First-principles data

According to HSEsol, tetragonal ZrPd6Zn in P4/mmm, No. 123 has a DOS near EF (about ±0.4 eV) of 0.395 states/eV per atom.

According to LDA, scandium incorporated on the uranium sublattice in cubic Laves phase UAl2 (1 in 8) has a DOS near EF (about ±0.4 eV) of 1.799 states/eV per atom, an electron spin polarization in an energy window around EF of 35.27 %, a total magnetization of the cell of 13.85 μB and a largest single-site spin moment (m_max) of 1.700 μB.

At the rev-vdW-DF2 level, zirconium incorporated on the ruthenium sublattice in tetragonal RuO2 in P4_2/mnm, No. 136 (25% Zr) shows a DOS near EF (about ±0.4 eV) of 0.645 states/eV per atom.

At the PBEsol level, scandium incorporated on the niobium sublattice (8-fold site) in rhombohedral Nb3Ru4In in R-3m, No. 166 (1 in 12) shows a DOS near EF (about ±0.4 eV) of 0.868 states/eV per atom.

At the r2SCAN+rVV10 level, C substituting for N in Ca3N in P63/mcm (1 in 6) shows a DOS near EF (about ±0.4 eV) of 0.504 states/eV per atom.

According to SCAN+rVV10, La3ZnIn2 in P-3m1 has a DOS near EF (about ±0.4 eV) of 0.811 states/eV per atom.

At the HSE06 level, a neutral indium vacancy in Heusler ZrAu2In (32-atom cell) shows a DOS near EF (about ±0.4 eV) of 0.286 states/eV per atom.

At the r2SCAN level, a neutral Cu vacancy (site 1 of 3) in NiCu3 in C2/m (32-atom cell) (remark: doubtful: the average over energy may be far from the value at the Fermi level itself, and can even change the other way) shows a DOS near EF (about ±0.4 eV) of 0.565 states/eV per atom.

At the r2SCAN level, V substituting for W (site 3 of 3) in Ti5W3C4 in R3m (1 in 12) shows a DOS near EF (about ±0.4 eV) of 0.664 states/eV per atom.

At the r2SCAN level, rhombohedral Co3Cu3S8 in R-3m, No. 166 shows a DOS near EF (about ±0.4 eV) of 0.513 states/eV per atom.

At the r2SCAN level, cubic YPo in Fm-3m, No. 225 shows a DOS near EF (about ±0.4 eV) of 0.671 states/eV per atom.

At the HSE03 level, a neutral aluminum vacancy (next to 3 Cu and 3 Pt) in trigonal Pt2NiCuAl6 in P3m1, No. 156 (30-atom cell) shows a DOS near EF (about ±0.4 eV) of 0.206 states/eV per atom.

At the MS0 level, TaPd6Te in P4/mmm shows a DOS near EF (about ±0.4 eV) of 0.521 states/eV per atom.

According to HSE06, tetragonal Ba2Zn4AlSn3 in P-4m2, No. 115 has a DOS near EF (about ±0.4 eV) of 0.251 states/eV per atom.

At the PBEsol level, monoclinic HfSnS2Se2 in C2, No. 5 shows a DOS near EF (about ±0.4 eV) of 0.165 states/eV per atom.

At the PBEsol level, tetragonal NbCrNi14 in P4/mmm, No. 123 shows a DOS near EF (about ±0.4 eV) of 1.486 states/eV per atom, an electron spin polarization in an energy window around EF of -13.30 % and a largest single-site spin moment (m_max) of 1.118 μB.

According to HISS, a neutral Bi-on-Ge antisite in Y4GeBi2Te in P2/m (32-atom cell) has a DOS near EF (about ±0.4 eV) of 0.132 states/eV per atom.

According to HSEsol, hexagonal Ti4Cu3 in P6/mmm, No. 191 has a DOS near EF (about ±0.4 eV) of 0.939 states/eV per atom.

According to HSE06, orthorhombic VCrB2 in Amm2, No. 38 has a DOS near EF (about ±0.4 eV) of 0.359 states/eV per atom.

According to PBEsol, monoclinic CaLa3Fe4O12 in Pm, No. 6 has a DOS near EF (about ±0.4 eV) of 0.484 states/eV per atom, an electron spin polarization in an energy window around EF of -60.87 % and a largest single-site spin moment (m_max) of 2.548 μB.

According to HSE06, the neutral aluminum self-interstitial in rhombohedral ordered Ga0.4Al0.6 in R-3m, No. 166 (65-atom cell) has a DOS near EF (about ±0.4 eV) of 0.320 states/eV per atom.

According to LDA, iron incorporated on the iridium sublattice in tetragonal HfIrRhSn in I-4m2, No. 119 (20% Fe) (remark: doubtful: the average over energy may be far from the value at the Fermi level itself, and can even change the other way) has a DOS near EF (about ±0.4 eV) of 0.434 states/eV per atom.

According to PBEsol+SOC, chromium incorporated on the silicon sublattice (site 1 of 2) in β-Pt2Si (16.7% Cr) has a DOS near EF (about ±0.4 eV) of 0.467 states/eV per atom, a total magnetization of the cell of 2 μB, a largest single-site spin moment (m_max) of 2.068 μB and a largest absolute orbital contribution to an atom's magnetic moment of 0.168 μB.

According to r2SCAN+SOC, neutral antisite platinum on the zinc sublattice (5-fold site) in tetragonal Sr2Pt4Zn3Ga in P-4m2, No. 115 (30-atom cell) has a DOS near EF (about ±0.4 eV) of 0.328 states/eV per atom.